Compound; System; Method; Remark; Result
transition state of C penetration into the stepped Ru(10-15) surface; carbon coverage 1.0 nm⁻², connecting the most favorable sites on the surface and at most 2.15 Å beneath it; rev-vdW-DF2; -; "ν⊥(C) (lower of two modes perpendicular to the path, fixed host) 478 cm-1; C vibrational frequency (higher of two transverse modes, frozen lattice) 692 cm-1"
single C atom inserted into amorphous Ta36Si14N50; single cell, most stable site, neighbours Ta 2.03, 2.21, 2.25, 2.39, 2.58 Å; DFT-r2SCAN; "a most stable site has a host atom moved to another place, and a lower one may have been missed; a learned potential made the glass"; "ω_min of the three C vibrational modes in the frozen-host approximation 333 cm-1; frozen-host C vibrational frequency ν2 (second of three in ascending order) 519 cm-1; C vibrational frequency (frozen host, highest of three modes) 793 cm-1"
interstitial C in the subsurface of Al-terminated NiAl(100); 1.5 × 10¹⁴ C atoms/cm², most stable position in the 2.15–4.3 Å depth range; rev-vdW-DF2; -; "C vib. freq. (fixed host, min. of 3 modes) 538 cm-1; wavenumber ν̃ of the second highest of three localised carbon vibrations in a static lattice 564 cm-1; C vibrational frequency (highest of three modes, frozen lattice) 813 cm-1"